Computed values

[MACE-MPA-0 (machine-learned potential)] TiGeCSi (P3m1, #156) (remark: doubtful: it relaxed to a cell whose proportions differ from the given one's by over 8%): mean atomic volume = 16.0 Å3/atom